| Crystal | Case | Method | Remark | log10(k_1/s⁻¹), forward step, T = 200 °C | log10(k_1/s⁻¹), forward step, T = 300 °C | log10(k_1/s⁻¹), forward step, T = 400 °C | log10 of the site-normalized backward rate constant in s⁻¹ at unit coverages, 300 °C |
|---|---|---|---|---|---|---|---|
| surface reaction CH3OH* → CH2OH* + H* on the (111) face of rhodium at an initial methylcyclopentadienyl (MeCp) coverage of 1.9 nm⁻² | A = 1.57 nm² | harmonic transition-state theory on r2SCAN+rVV10//rev-vdW-DF2 | the same calculation in rev-vdW-DF2 missed its lab check on clean surfaces' barriers; the slab's lower magnetic state isn't used | 7.0 | 7.8 | 8.3 | 6.5 |